r²SCAN+D3(BJ) gives WMoGeSi3 (P4/mmm) a DOS near E_F (about ±0.4 eV) of 0.117 states/eV per atom.
SevenNet-l3i5 (machine-learned potential) predicts that TiTaMnIr (F-43m) has a longitudinal acoustic velocity (polycrystalline average) of 4.485 km/s, a polycrystalline shear wave velocity of 1.324 km/s and a Debye temperature from elastic constants of 182.4 K.
r²SCAN+D3(BJ) gives a 2D form of ScTeI (Pmmn) (1 layer) an IP of 5.48 eV.
hybrid DFT (HSE06) gives Cd substituting for Pb (8-fold site) in Th5Pb4 (P63/mcm) (1 in 16) a ΔE_sub of 0.78 eV.
optB86b-vdW predicts that a boron-on-nitrogen substitution (B_N) (next to 6 Ta) in Ta2NbCN2 (P3m1) (1 in 8) has a DOS near E_F (about ±0.4 eV) of 0.519 states/eV per atom.
PET-MAD-S 1.6 (machine-learned potential) predicts that a neutral vacancy on the gold sublattice (V_Au) (next to 6 Au and 8 Mg) in Mg4Au3Ge (P4/mmm) (32-atom cell, from the pure elements) has a formation energy E_f of 1.13 eV.
DFT (r2SCAN) gives the In5N2As2Sb (11-20) surface (R3m) (8.0 Å film) an average nearest-neighbour interatomic distance of 2.345 Å, a slab thickness between the outermost nuclei of 7.846 Å and a shortest nearest-neighbor distance of 2.090 Å.
SOGGA gives Co4ZrNbGe4 (Cmmm) a ΔH_f of -0.45 eV/atom.
DFT-PBEsol predicts that a neutral vacancy on the nitrogen sublattice (V_N) (site 3 of 7) in Sc3In3AlN7 (R3m) (42-atom cell, from the pure elements) has a formation energy E_f of 4.13 eV.
DFT-PBEsol gives a silver-on-germanium substitution (Ag_Ge) in chalcopyrite ZnGeP2 (1 in 8) (remark: doubtful: the moment doesn't fit the electron count, so bands are partly filled on this k-mesh) a net μ_spin per cell of 0.606 μ_B and a maximum spin magnetic moment on a single atom of 0.043 μ_B.
hybrid DFT (HSE06) predicts that the TiNb3C2N2 (1 0 0) surface (I4/mmm) (8.8 Å film) has a DOS near E_F (about ±0.2 eV) of 0.394 states/eV per atom.
DFT (r2SCAN) gives the Ag8Cu (0001) surface (R-3) (6.9 Å film) a calculated bandgap energy of 0.00 eV.
rev-vdW-DF2 predicts that a tin-on-germanium substitution (Sn_Ge) in Zr3Nb2Ge3 (P63/mcm) (1 in 12) has a DOS near E_F (about ±0.4 eV) of 0.595 states/eV per atom.
DFT-PBEsol predicts that Cs2SrMnBr6 (P-3m1) has a lowest q = 0 optical phonon frequency ν_opt (minus sign if imaginary) of 20.21 cm⁻¹.
hybrid DFT (HSE06) gives an antimony-on-arsenic substitution (Sb_As) in BaNbNiAs2 (I-4m2) (1 in 10) a ΔE_sub of 0.91 eV.
HSEsol predicts that Sb substituting for Hf in HfNi2Si2 (I4/mmm) (1 in 5) has a DOS near E_F (about ±0.4 eV) of 0.307 states/eV per atom.
DFT (r2SCAN) predicts that a (10-10) thin film of Zr6PdSe2 (about 13 Å thick (on the ordered crystal's own axes), with Ti for the outermost Zr) has a magnetization M of 0.24 μB per atom.
DFT (LDA) predicts that double perovskite Sr2FeMoO6 (I4/m) has a magnetization M of 0.40 μB per atom. Experiment gives it a saturation moment per atom of 0.3 μB (double perovskite, approximate, low temperature).
hybrid DFT (HSE06) gives the K2PbSeTe (0 1 0) surface (P21/m) (11.3 Å film) a specific surface energy of 0.19 J/m².
optB88-vdW gives the Y2Pt6Al (0 0 1) surface (C2/m) (12.0 Å film) a calculated bandgap energy of 0.00 eV.
rMS-RPBEl gives Sc4AlAs3Se3 (Pmm2) a mean atomic volume of 30.0 A^3/atom.
DFT (r2SCAN) gives Sc5SiSe2S2 (C2/m) a calculated bandgap energy of 0.00 eV.
evGW0@r²SCAN predicts that an iodine-on-bromine substitution (I_Br) in zinc-blende LiBr (1 in 27) has a calculated maximum gap around the Fermi energy of 7.356 eV and a calculated highest occupied to lowest unoccupied eigenvalue gap of 7.356 eV. As measured, undoped LiBr (NaCl structure, Fm-3m) has a band gap of 7.95 eV.
hybrid DFT (HSE06) predicts that the (001) surface of HoAu2 (I4/mmm) (4.5 Å film) has an E_vac − E_F of 4.32 eV.
DFT (r2SCAN) gives Fe2Co3Ir7 (Cmmm) a DOS near E_F (about ±0.4 eV) of 1.008 states/eV per atom, a spin polarization near E_F of -8.47 %, a modulus of rigidity (Hill average) of 127.2 GPa, a Young's modulus (Voigt–Reuss–Hill average) of 329.2 GPa, a maximum spin magnetic moment on a single atom of 3.162 μ_B and a mixing enthalpy with respect to Cmmm Fe5Ir7 and Cmmm Co5Ir7 of -19.75 meV per atom.
r²SCAN+SOC gives the Ir6Zn5Ge (0 1 0) surface (Cmmm) (6.4 Å film) a DOS near E_F (about ±0.2 eV) of 0.684 states/eV per atom.
HISS gives N substituting for C in YRu2Zn2C (P4/mmm) (1 in 4) a DOS near E_F (about ±0.4 eV) of 0.277 states/eV per atom.
hybrid DFT (HSE06) gives In6Al2As7Sb (P3m1) a calculated highest occupied to lowest unoccupied eigenvalue gap of 0.016 eV.
DFT-PBEsol predicts that an iron-on-nickel substitution (Fe_Ni) in Sc3NiZn2 (C2/m) (1 in 4) has a DOS near E_F (about ±0.4 eV) of 0.731 states/eV per atom.
DFT (LDA) predicts that a gold-on-germanium substitution (Au_Ge) in beta-Ge3N4 (P63/m) (1 in 18) has a net μ_spin per cell of 1 μ_B and a maximum spin magnetic moment on a single atom of 0.234 μ_B.
hybrid DFT (HSE06) gives a (11-20) film of MgScIr2Ga2 (about 9 Å thick) a calculated bandgap energy of 0.00 eV.
r²SCAN+rVV10 predicts that a tin-on-aluminum substitution (Sn_Al) in YMnAlS4 (Imma) (1 in 4) (remark: not the ground state; doubtful: the moment doesn't fit the electron count, so bands are partly filled on this k-mesh) has a net μ_spin per cell of 19.35 μ_B and a maximum spin magnetic moment on a single atom of 4.448 μ_B.